First-principles data

Ag2ZnGeS4 (space group Pmn2_1); DD-RSH-CAM with spin-orbit coupling; calculated excess of the least direct gap over the band gap by DD-RSH-CAM 0.00 eV
CdTe; DD-RSH-CAM with spin-orbit coupling; calculated excess of the least direct gap over the band gap by DD-RSH-CAM 0.00 eV
Mg2HgF6 (space group P-31m); DD-RSH-CAM with spin-orbit coupling; calculated excess of the least direct gap over the band gap by DD-RSH-CAM 0.75 eV
Mg2CdZn2Se5 (space group Imm2); DD-RSH-CAM with spin-orbit coupling; calculated excess of the least direct gap over the band gap by DD-RSH-CAM 0.00 eV
Sr2ScGaO5 (space group Ima2); DD-RSH-CAM with spin-orbit coupling; calculated excess of the least direct gap over the band gap by DD-RSH-CAM 0.00 eV
UTiNb2O10 (space group Fddd); DD-RSH-CAM with spin-orbit coupling; calculated excess of the least direct gap over the band gap by DD-RSH-CAM 0.06 eV
HgZn3Te4 (space group I-42m); DD-RSH-CAM with spin-orbit coupling; calculated excess of the least direct gap over the band gap by DD-RSH-CAM 0.00 eV
AgCdAlTe3 (space group I-42d); DD-RSH-CAM with spin-orbit coupling; calculated excess of the least direct gap over the band gap by DD-RSH-CAM 0.00 eV
SnGe2Si (space group I-42d); DD-RSH-CAM with spin-orbit coupling; calculated excess of the least direct gap over the band gap by DD-RSH-CAM 0.08 eV
Y4Zr3O12 (space group P-1); DD-RSH-CAM with spin-orbit coupling; calculated excess of the least direct gap over the band gap by DD-RSH-CAM 0.10 eV
AsS2 (space group C2/m); DD-RSH-CAM with spin-orbit coupling; calculated excess of the least direct gap over the band gap by DD-RSH-CAM 0.31 eV
CaGeO3 wollastonite (space group P-1); DD-RSH-CAM with spin-orbit coupling; calculated excess of the least direct gap over the band gap by DD-RSH-CAM 0.12 eV
HfSnO4 (space group Cmmm); DD-RSH-CAM with spin-orbit coupling; calculated excess of the least direct gap over the band gap by DD-RSH-CAM 0.00 eV
CdZnS2 (space group P-4m2); DD-RSH-CAM with spin-orbit coupling; calculated excess of the least direct gap over the band gap by DD-RSH-CAM 0.00 eV
ZrSiO4 (space group I4_1/amd); DD-RSH-CAM with spin-orbit coupling; calculated excess of the least direct gap over the band gap by DD-RSH-CAM 0.33 eV
K2In2Te3 (space group C2/m); DD-RSH-CAM with spin-orbit coupling; calculated excess of the least direct gap over the band gap by DD-RSH-CAM 0.00 eV
BaV2O6 (space group C222); DD-RSH-CAM with spin-orbit coupling; calculated excess of the least direct gap over the band gap by DD-RSH-CAM 0.06 eV
Ge(SeO4)2 (space group C2/c); DD-RSH-CAM with spin-orbit coupling; calculated excess of the least direct gap over the band gap by DD-RSH-CAM 0.00 eV
monoclinic GaAlO3; DD-RSH-CAM with spin-orbit coupling; calculated excess of the least direct gap over the band gap by DD-RSH-CAM 0.06 eV
CuAlSeS (space group Cc); DD-RSH-CAM with spin-orbit coupling; calculated excess of the least direct gap over the band gap by DD-RSH-CAM 0.00 eV
ZrGeO4 (space group I4_1/a); DD-RSH-CAM with spin-orbit coupling; calculated excess of the least direct gap over the band gap by DD-RSH-CAM 0.18 eV
CaSe (space group F-43m); DD-RSH-CAM with spin-orbit coupling; calculated excess of the least direct gap over the band gap by DD-RSH-CAM 0.06 eV
Sc4In2O9 (space group P-3c1); DD-RSH-CAM with spin-orbit coupling; calculated excess of the least direct gap over the band gap by DD-RSH-CAM 0.00 eV
BaZnOSe (space group Cmcm); DD-RSH-CAM with spin-orbit coupling; calculated excess of the least direct gap over the band gap by DD-RSH-CAM 0.05 eV